{"compound": "TiNi2Te3", "space_group": "P21/m", "system": "Zr substituting for Ti, 1 in 4", "method": "rev-vdW-DF2", "remark": "doubtful: it includes the strain energy of another functional's geometry", "ΔE_sub [eV]": -0.42}
{"compound": "magnesium heptaboride (MgB7)", "space_group": "No. 12", "system": "substitutional Cd impurity at the B site (CdB) (site 2 of 5), 1/56 substitution", "method": "GGA-PBEsol", "ΔE_sub [eV]": 6.20}
{"compound": "Hf3TaFe4", "space_group": "P4/mmm", "system": "(110) surface, 10.9 Å film", "method": "GGA-PBEsol", "vacuum work function [eV]": 4.42}
{"compound": "Pb3ZnSTeSe2", "space_group": "Amm2", "method": "GGA-PBEsol", "remark": "doubtful: the gap is so narrow that the bands may be inverted", "hole eff. mass (directional harmonic avg.) [mₑ]": 0.208}
{"compound": "zirconium triselenide (ZrSe3)", "space_group": "No. 11", "system": "substitutional Ni impurity at the Se site (NiSe) (site 2 of 3), 1/24 substitution", "method": "r²SCAN", "remark": "doubtful: it includes the strain energy of another functional's geometry", "ΔE_sub [eV]": 1.03}
{"compound": "Co3Cu5(11-20)", "space_group": "No. 166", "system": "4.9 Å thick film", "method": "r²SCAN", "vacuum work function [eV]": 4.40}
{"compound": "ordered Zr0.6Ti0.4N(001)", "space_group": "No. 139", "system": "11.1 Å thick film", "method": "PBEsol+DMFT", "largest persistent d-electron local moment in the paramagnet [μ_B]": 0.163, "largest instantaneous d-shell moment m_inst [μ_B]": 1.468, "m*/m_band": 1.178}
{"compound": "thallous triiodide (TlI3)", "space_group": "No. 62", "system": "(001) facet, 19.1 Å thick film", "method": "optPBE-vdW", "remark": "doubtful: it includes the strain energy of another functional's geometry", "surface energy σ [J/m2]": 0.18}